Computed values

formula; system; functional; remark; result
C-substituted GaP (F-43m, P-site dopant fraction 6.25%, dopant concentration 1.5×10²¹ cm⁻³); neutral dopants in a periodic supercell, undoped r2SCAN lattice parameters, without SOC; LAK on r²SCAN geometries; not checked against measurements; "doping-induced valence band edge shift (aligned at the host cores) 0.088 eV; VBM spectral weight 98 %; C character at the top of the valence band 4.6 %; ΔE_CBM (doped minus undoped, host cores aligned) 0.093 eV; Bloch character retained by the conduction band edge 96 %; C character at the bottom of the conduction band 0.9 %"
shorted capacitor of wurtzite Al0.67Sc0.33N (0001) on Al(111) and under Ru(0001); 8 cation planes thick, ordered alloy with zigzag chains of the rarer cation, fcc Al and hcp Ru strained to fit the film, abrupt single-domain model; PBEsol on r²SCAN+rVV10 geometries; "not checked against measurements; an electrode reconstructed; such voltages were far off in lab checks, mostly with the wrong sign"; built-in potential at zero displacement field (top minus bottom electron barrier) 0.49 V
H3O⁺-assisted cleavage of the Ge–Si bond by HF in water for the GeH2(OH)-SiH3 cluster model of SiGe; 3 extra explicit H2O, [preassociated etchant] = 1 M, direct route, no adduct; r²SCAN-D4/SMD//B3LYP-D4; "this method missed its lab check; the change with temperature is unreliable; ωB97M-V's barriers for Ge and SiGe are far above those from measured etch rates"; log10 of the Eyring rate constant per bond (s⁻¹) at 80 °C and 1 M preassociated etchant -12.3
amorphous In-Ga-Zn oxide (In:Ga:Zn = 3:1:1); "O atom (bonded to 2 In and 2 Zn; 3.08 Å from the defect) at an O vacancy holding one H (charge -1; as H on metal; the missing O was bonded to 2 In and 2 Zn; nearest metals Zn at 1.7 Å, In at 2.2 Å, Zn at 2.3 Å, In at 2.6 Å and Zn at 3.7 Å)"; r2SCAN; "not checked against measurements; a learned potential made the glass; it may ionize in a larger cell; metals trap two of the electrons, and in HSE06 such forms are almost never as stable as charge +1; without the cell's charged background, about 0.2 eV higher per unit of positive charge; with the core hole its sign may differ"; "initial-state ΔBE(O 1s) vs. the O mean in the defect-free film -0.28 eV; change in the atom's initial-state O 1s binding energy on introducing the defect -0.18 eV"
an extra Mn atom in amorphous Si2N2O; charge +2, Fermi level at mid-gap, mean over cells' lowest sites; r2SCAN; "not checked against measurements; a learned potential made the glass; the guest binds to a flaw of the glass in some cells"; "incorporation energy with respect to bulk Mn 1.68 eV; dissolution energy with respect to a free Mn atom -1.54 eV"
amorphous InGaZnO4 with 6.9 OH per nm²; "Mo atom (in a molecule with no bond to the surface; bonded to 6 C) of intact adsorbed Mo(CO)6, coverage 0.86 per nm²"; r²SCAN+rVV10; "one small patch, and a learned potential made the glass; the surface is metastable, as it has a lower form"; "shortest Mo-C bond distance 2.03 Å; distance from Mo to its farthest bonded C neighbor 2.08 Å; height h above the top non-H atom of the adsorbate-free slab 2.1 Å"
hydrolysis of the Si–C bond of Si(OH)3-CH3 (a low-k organosilicate cluster model) in aqueous solution; no-adduct direct mechanism, +1 explicit H2O, neat water; r²SCAN-D4/SMD//B3LYP-D4; this method missed its lab check; "largest free energy barrier at 25 °C measured from the reactants or any preceding minimum 189.8 kJ/mol; base-10 logarithm of the per-bond Eyring rate (s⁻¹) in neat water at 25 °C -20.5"
gas-phase abstraction step Co(TMEDA)Cl2 + Cl → Co(CH3N(CH2)CH2CH2N(CH3)CH3)Cl2 + HCl; tmeda: tetramethylethylenediamine; PBE0-D3(BJ) on a saddle from the learned potential OrbMol-v2; "not checked against measurements; DFT didn't confirm this saddle"; triplet-path TS energy relative to the isolated reactants (electronic, no ZPE) -1.0 kJ/mol
lone Cu adatom on stepped Ti(0001) at the B step (triangular microfacet); -; transition-state theory on RPBE with PBEsol's prefactor; the same calculation in r2SCAN+rVV10 missed its lab check on barriers; "rate constant k(25 °C) per path for descent of the step by hopping 2.8 s⁻¹; rate constant k(100 °C) per path for descent of the step by hopping 670 s⁻¹; rate constant k(250 °C) per path for descent of the step by hopping 350000 s⁻¹; rate constant k(400 °C) per path for descent of the step by hopping 1.1e+07 s⁻¹"
CH3NC(CH2)N on the (101) face of Al/Cu-terminated θ-CuAl2; -; optB88-vdW//rev-vdW-DF2; the same calculation in rev-vdW-DF2 missed its lab check; E_form (ref. CH4(g), NH3(g), H2(g)) 2.42 eV
near-interface V_Ge for HfO2/SiO2 on Si0.75Ge0.25(001) with the in-plane lattice constant of Si; 4.5 Å into the Si0.75Ge0.25 from interface 4, the lower (001) face of Si0.75Ge0.25 against SiO2, site bonded to 1 Ge + 3 Si; HSE06; one site in one model; "spin-only total magnetic moment of the supercell, charge state -2 0.00 μ_B; shortest Si–Si internuclear distance across the vacancy with defect charge q = -2 2.60 Å"
amorphous In-Ga-Zn oxide (In:Ga:Zn = 3:2:1); "O atom (bonded to 1 In, 1 Ga and 1 Zn; to 1 In, 1 Ga and 2 Zn without the defect; 2.80 Å from the defect) at an O vacancy (charge 0; the missing O was bonded to 1 In, 2 Ga and 1 Zn; nearest metals In at 1.6 Å, Ga at 1.6 Å, Ga at 2.7 Å, Zn at 3.1 Å and Ga at 3.2 Å)"; r2SCAN; "such values missed their lab check; a learned potential made the glass; the structure isn't a minimum in HSE06"; "C_Q(¹⁷O) 4.99 MHz; η (EFG) 0.18"
InP (110) surface, otherwise clean; reaction H* + H* → H2(g) (recombinative desorption) at two top atoms that face each other across a trough (In-H and P-H), surface cell area 1.47 nm²; ωB97M-V//r²SCAN+rVV10; not checked against measurements; "ΔE_rxn (separated products) -0.01 eV; E_rxn, adsorbed final state, no desorption -0.13 eV; desorption energy of the gaseous product 0.12 eV"
Si-Si bond-breaking attack of OH⁻(aq) on the Si(SiH3)F2-SiH3 cluster model of silicon; 2 additional explicit H₂O, etchant at 1 mol L⁻¹, associative reaction path; ωB97M-V/SMD//B3LYP-D4; this method missed its lab check; "G_rel of the reactant complex (RC) at 25 °C, with the infinitely separated reactants set to zero 35.2 kJ/mol; ΔG for forming the first intermediate, an adduct, from the separate reactants at 25 °C -69.4 kJ/mol; Gibbs energy change from the separated reactants to transition state 2 (Si–Si bond scission) at 25 °C -29.2 kJ/mol; ΔG(IM2) relative to isolated reactants (bond cleaved, new group on central atom, T = 25 °C) -38.8 kJ/mol; Gibbs energy ΔG of transition state 3 (hydrogen transfer step) with respect to infinitely separated reactants at 25 °C -37.4 kJ/mol; G(product complex) − G(separated reactants) at 25 °C -183.8 kJ/mol"
Sb_5 cluster on the clean GaAs(110) surface; lowest total energy among the structures sampled, no cluster-surface reaction; rev-vdW-DF2; the same calculation in r2SCAN+rVV10 missed its lab check; "per-atom dissociation energy of the supported cluster into isolated adatoms 0.76 eV; single-atom removal energy, referenced to an isolated adatom on the surface 0.50 eV; mean adsorption energy per atom relative to free atoms (positive = exothermic) 2.86 eV; binding energy relative to separate adsorbed clusters of 3 and 2 atoms (positive if bound) 1.43 eV"
polar o-HfO2 co-doped with cation-site Gd (12.5%) and anion-site F (6.25%); stress-free boundary conditions, one quasirandom Hf28Gd4O60F4 simulation cell, whole-cell polarization switching that swaps polar and spacer layers; PBEsol; "the same calculation in r2SCAN+rVV10 missed its lab check; another path to the same state is lower; real films switch at far lower fields"; "intrinsic switching field from the maximum slope of the energy path, forward 18.7 MV/cm; backward intrinsic coercive field (maximum-slope estimate from the switching path) 8.0 MV/cm"